Calculated properties

DFT-r2SCAN gives MgPbCdO2ICl (#8) an average distance from the Mg site to its 3 nearest neighbors of 2.038 Å.